Computed values

HSE06 gives CN-for-Se substitution in a suspended 2H-WSe₂ monolayer (remark: a lower bound, as the guest's own compounds aren't counted; not checked against measurements) an E_f(q=0) under W-rich conditions with graphite and N₂ gas as the C and N references of 2.62 eV and an E_f(q=0) under Se-rich conditions with graphite and N₂ gas as the C and N references of 3.59 eV.